Task: estimate the r2SCAN result for the metal with the most spin at an O vacancy holding one H (charge 0; with one electron trapped on metals) in amorphous mixed oxide of indium, gallium and zinc in the atomic proportions 3:1:2 (remark: not checked against measurements; a learned potential made the glass; this method's Ga and In couplings were 30 to 70% too small in two measured radicals; the isotropic part lacks core polarization; such forms are almost never the stable ones; most sites may ionize in a larger cell).
Answer: isotropic part of the ¹¹⁵In hyperfine tensor, mean over 4 sites where that is In 5496 MHz, isotropic part of the ¹¹⁵In hyperfine tensor (lowest across 4 sites where the atom concerned is In) 2301 MHz, ¹¹⁵In isotropic hyperfine constant A_iso (highest of the 4 sites at which that atom is In) 6851 MHz and 1σ of the isotropic ¹¹⁵In HFC over 4 sites where that metal is In 2165 MHz

Task: estimate the HSE06 on r²SCAN geometries result for an In atom (neighbours O at 2.06, 2.06, 2.10, 2.16 and 2.35 Å; nearest metal Ga at 3.17 Å; 6.18 Å from the defect) at an O vacancy (charge +1; the missing O was bonded to 1 In, 1 Ga and 2 Zn; nearest metals Ga at 2.0 Å, In at 2.1 Å, Zn at 2.7 Å, Zn at 2.8 Å and In at 3.3 Å) in low-density a-InGaZnO₄ (ρ = 4.75 g/cm³) (remark: not checked against measurements; a learned potential made the glass; this method's Ga and In couplings were 30 to 70% too small in two measured radicals; the isotropic part lacks core polarization; this form is never the stable one in HSE06).
Answer: isotropic hyperfine parameter a for In-115 73.6 MHz, principal value of A(¹¹⁵In) with the smallest magnitude 71.2 MHz, ¹¹⁵In hyperfine interaction along the principal axis of second-strongest coupling 71.4 MHz and largest-magnitude principal value of the ¹¹⁵In hyperfine tensor 78.2 MHz

Q: What does LAK on r²SCAN geometries give for an In atom (neighbours O at 2.13, 2.15, 2.17 and 2.32 Å; H at 2.22 Å; nearest metal Zn at 2.79 Å; 2.15 Å from the defect) with the most spin in its sphere at an O vacancy holding one H (charge 0; as H on metal; the missing O was bonded to 2 In and 1 Zn; nearest metals Zn at 2.0 Å, In at 2.1 Å, In at 2.6 Å, Zn at 2.8 Å and Zn at 3.0 Å) in amorphous InZnO_x (In/Zn = 1/5) (remark: not checked against measurements; a learned potential made the glass; it may ionize in a larger cell; the isotropic part lacks core polarization; this form is never the stable one in HSE06)?
A: The isotropic hyperfine parameter a for In-115 is 2442 MHz, the principal value of A(¹¹⁵In) with the smallest magnitude is 2364 MHz, the ¹¹⁵In hyperfine interaction along the principal axis of second-strongest coupling is 2369 MHz and the largest-magnitude principal value of the ¹¹⁵In hyperfine tensor is 2594 MHz.

Q: What does LAK on r²SCAN geometries give for the metal with the most spin at an O vacancy holding one H (charge 0; with one electron trapped on metals) in amorphous mixed oxide of indium, gallium and zinc in the atomic proportions 3:2:1 (remark: not checked against measurements; a learned potential made the glass; the isotropic part lacks core polarization; such forms are almost never the stable ones; most sites may ionize in a larger cell; some sites have a separate and much higher structure than the next lower charge's)?
A: The isotropic part of the ¹¹⁵In hyperfine tensor, mean over 8 sites where that is In is 3045 MHz, the isotropic part of the ¹¹⁵In hyperfine tensor (lowest across 8 sites where the atom concerned is In) is 1499 MHz, the ¹¹⁵In isotropic hyperfine constant A_iso (highest of the 8 sites at which that atom is In) is 5305 MHz and the 1σ of the isotropic ¹¹⁵In HFC over 8 sites where that metal is In is 1351 MHz.